| crystal | symmetry | case | theory | remark | result |
|---|---|---|---|---|---|
| isolated Bi adatom at the B-type step (triangular microfacet) on Pt(111) | - | - | RPBE | the same calculation in r2SCAN+rVV10 missed its lab check on metal adatoms; the program warned about an electronic state | adsorption energy of the adatom attached to the step from the lower terrace, free-atom reference (negative = bound) -4.088 eV |
| Cr-doped layered hexagonal GaN (16.7% of cation sites, layers held flat) | - | stress-free, one quasi-random Ga40Cr8N48 cell | HSE06 on r2SCAN+rVV10 geometries | not checked against measurements | energy above the wurtzite phase 327.1 meV per formula unit |
| the reaction HfF* + H* → Hf* + HF* on Si-terminated HfSi(210) (axes b < c < a) | - | - | r2SCAN+rVV10//rev-vdW-DF2 | this method puts whole depositions too far uphill | Δ_rE for separately adsorbed species 2.46 eV |
| Ni3 Si1 | #221 | hafnium diffusion via vacancies, starting from Hf on Ni's site and a vacancy of Ni, whose lowest pair has Hf moved to Si's site | DFT-r2SCAN | not checked against measurements; an upper bound; activation energies built on it missed their lab check | migration energy for three-dimensional diffusion 1.34 eV; highest transition-state energy among the impurity hops, referenced to the ground-state impurity–vacancy complex 0.18 eV |